Calculated properties

We ran rev-vdW-DF2 on the reaction CCHCHC(C)CHC* → CCHCHCCHC* + C* on Ru(0001) (remark: not checked against measurements) and found that its surface reaction energy ΔE, each adsorbate in its own cell is -0.17 eV. We ran r²SCAN+rVV10//rev-vdW-DF2 on decomposition of adsorbed MoO(OH)F2 to adsorbed MoOF2 and adsorbed OH on the Mo(110) surface (remark: this method puts whole depositions too far uphill) and found that its surface reaction energy ΔE, each adsorbate in its own cell is -0.32 eV.